First-principles data

Crystal & Space group & Case & Method & Remark & Result \\
\hline
ferroelectric orthorhombic hafnium oxide & - & pair made of Al on the Hf site and Ti on the Hf site, charge 0, spin 1/2, about C1 symmetry, nucleus: O with 1 Al at 2.01 Å, 2 Hf at 2.05 to 2.17 Å and 1 O at 2.26 Å, 2.26 Å from the atom with the most spin & r2SCAN on HSE06 geometries & a lower, rearranged state exists; the electron may be partly the host's own & nuclear quadrupole coupling constant of ¹⁷O -2.92 MHz; net unpaired spin inside the atomic Voronoi polyhedron 0.248 electrons \\
alpha-Al2O3 & R-3c & Hf on Al's site next to Zr on Al's site, charge +1, spin 1/2, about C3 symmetry, nucleus: O with 3 Al at 1.84 to 1.99 Å and 1 Zr at 2.02 Å, 2.02 Å from the atom with the most spin, mean of 3 alike & DFT-HSE06 & the sign means little, as η is near 1 & nuclear quadrupole coupling constant of ¹⁷O 2.51 MHz; EFG asymmetry (Vxx − Vyy)/Vzz 0.91 \\
alpha-quartz SiO2 & P3221 & C on Si's site next to S on O's site, charge -1, spin 1/2, about C1 symmetry, nucleus: O with 1 C at 1.36 Å and 1 Si at 1.62 Å, 1.36 Å from the atom with the most spin & r2SCAN on HSE06 geometries & a lower, rearranged state exists & nuclear quadrupole coupling constant of ¹⁷O -9.31 MHz; net unpaired spin inside the atomic Voronoi polyhedron 0.095 electrons \\
monoclinic zirconia & - & pair made of Sc on the Zr site and Y on the Zr site, charge -1, spin 1/2, about C1 symmetry, nucleus: O with 3 Zr at 2.06 to 2.18 Å, 2.68 Å from the atom with the most spin & r2SCAN on HSE06 geometries & this charge is never the stable one & nuclear quadrupole coupling constant of ¹⁷O 1.03 MHz; net unpaired spin inside the atomic Voronoi polyhedron 0.074 electrons \\
β-gallium oxide & - & pair made of Cl on the O site and Mg on the Ga site, charge +1, spin 1/2, on the O site with 3 Ga at a mean 1.91 Å and the Ga site with 6 O at a mean 2.00 Å, about C1 symmetry, nucleus: O with 2 Ga at 1.82 Å and 1 Mg at 1.95 Å, 2.82 Å from the atom with the most spin & r2SCAN on HSE06 geometries & - & nuclear quadrupole coupling constant of ¹⁷O 4.78 MHz; net unpaired spin inside the atomic Voronoi polyhedron 0.063 electrons \\